First-principles data

crystal & space group & system & method & remark & result \\
\hline
MnNi$_{5}$ & P$\bar{6}$2m, hexagonal & (0001)-plane biaxial strain: -0.75% & mBEEF & - & theoretical electronic band gap 0.00 eV \\
CrMnPt$_{6}$ & P4/mmm, tetragonal & (110)-plane biaxial strain: +1% & DFT-r2SCAN & - & magnetization M 0.95 μ_B/atom \\
Hf2Co2SiGe3 & Amm2 & - & DFT-PBEsol & - & density of states N(E) averaged over approximately E$_{F}$ ± 0.2 eV 0.450 states/eV per atom \\
Pb$_{2}$CdSnS$_{4}$ & P4mm, tetragonal & (001)-plane biaxial strain: +1% & DFT-r2SCAN & doubtful: the gap is so narrow that the bands may be crossed or inverted & theoretical E$_{g}$ (direct) 0.171 eV \\